First-principles data

formula & symmetry & case & theory & remark & result \\
\hline
Co4NiCu & P-6 & Pd substituting for Cu, 1 in 6 & DFT-PBEsol & doubtful & net spin moment of the cell 43.1 μB \\
As2O3 & - & Si substituting for As (site 2 of 2) in a sheet, 1 in 8 & DFT (r2SCAN) & - & net spin moment of the cell 1 μB; largest spin moment on one atom 0.137 μB \\
BaNiSe2O8 & R-3 & neutral O interstitial, 36-atom cell & DFT (r2SCAN) & - & net spin moment of the cell 6 μB; largest spin moment on one atom 1.710 μB \\
Mg3BN3 & No. 123 & tin substituting for boron, 1 in 4 & DFT (r2SCAN) & - & net spin moment of the cell 1 μB; largest spin moment on one atom 0.129 μB \\
B1 PbTe & - & tantalum substituting for lead, 1 in 16 & DFT-PBEsol & doubtful: the moment doesn't fit the electron count, so bands are partly filled on this k-mesh & net spin moment of the cell 2 μB; largest spin moment on one atom 1.088 μB \\
HfGeO4 & No. 141 & indium substituting for germanium, 1 in 8 & DFT (LDA) & - & net spin moment of the cell 0.945 μB; largest spin moment on one atom 0.092 μB \\
AgInSiSe4 & No. 82 & hafnium substituting for indium, 1 in 5 & rVV10 & - & net spin moment of the cell 0.925 μB; largest spin moment on one atom 0.400 μB \\
La3Fe5O12 & No. 230 & barium substituting for lanthanum, 1 in 12 & DFT (r2SCAN) & - & net spin moment of the cell 99 μB; largest spin moment on one atom 4.113 μB \\
Al2TaNbO8 & Cm & P substituting for O (site 6 of 8), 6.25% P & DFT-PBEsol & - & net spin moment of the cell 1 μB; largest spin moment on one atom 0.287 μB \\
Ca2Mn2O2SSe & P1 & neutral Mn vacancy (9-fold site), 32-atom cell & r2SCAN+rVV10 & - & net spin moment of the cell 3 μB; largest spin moment on one atom 4.015 μB \\
B20 PtAl & - & manganese substituting for platinum, 3.12% Mn & AM05 & doubtful & net spin moment of the cell 3.837 μB \\
Ga4Al3P3Sb4 & No. 160 & silicon substituting for phosphorus (site 3 of 3), 16.7% Si & DFT-PBEsol & doubtful & net spin moment of the cell 0.160 μB; largest spin moment on one atom 0.036 μB \\
beta-Y2Si2O7 & - & vanadium substituting for silicon, 1 in 6 & DFT (r2SCAN) & - & net spin moment of the cell 1 μB; largest spin moment on one atom 0.776 μB \\
B6P5As & No. 8 & neutral phosphorus monovacancy (site 4 of 5), 24-atom cell & hybrid DFT (HSE06) & - & net spin moment of the cell 1 μB; largest spin moment on one atom 0.333 μB \\
YSc4In3N8 & No. 12 & carbon substituting for nitrogen (next to 2 In, 2 Sc and 2 Y), 1 in 16 & DFT-PBEsol & doubtful & net spin moment of the cell 0.378 μB; largest spin moment on one atom 0.135 μB \\
Y2C3N6 & C2/m & As substituting for C (site 2 of 2), 1 in 9 & r2SCAN+rVV10 & - & net spin moment of the cell 1 μB; largest spin moment on one atom 0.266 μB \\
Fe3Al2Si3 & P-1 & Na substituting for Fe (8-fold site), 1 in 18 & DFT (r2SCAN) & doubtful & net spin moment of the cell 1 μB; largest spin moment on one atom 1.076 μB \\
FeSi-type RuGe & - & chlorine substituting for germanium, 25% Cl & DFT (r2SCAN) & - & net spin moment of the cell 1 μB; largest spin moment on one atom 0.286 μB \\
Hf3VS8 & P2/m & Ta substituting for Hf (site 1 of 3), 1 in 6 & HSE03 & - & net spin moment of the cell 2.788 μB; largest spin moment on one atom 1.319 μB \\
Sr2MnS2F2 & P-4m2 & Cr substituting for Mn, 1 in 4 & EV93 & - & net spin moment of the cell 1 μB; largest spin moment on one atom 4.143 μB \\
Ta2O5 & Cmmm & Mo substituting for Ta, 8.33% Mo & optB88-vdW & - & net spin moment of the cell 1 μB; largest spin moment on one atom 0.751 μB \\
BaCu2O2 & No. 141 & bromine substituting for oxygen, 1 in 12 & r2SCAN+D4 & doubtful: the moment doesn't fit the electron count, so bands are partly filled on this k-mesh & net spin moment of the cell 0.750 μB; largest spin moment on one atom 0.131 μB \\
CsICl6 & No. 166 & neutral lithium interstitial, 32-atom cell & DFT (r2SCAN) & doubtful: the cell's symmetry or starting geometry may have kept it from a lower structure & net spin moment of the cell 1 μB; largest spin moment on one atom 0.162 μB \\
AgCu2PSe4 & No. 121 & cobalt substituting for copper, 1 in 8 & CAM-B3LYP & - & net spin moment of the cell 2.006 μB; largest spin moment on one atom 1.885 μB \\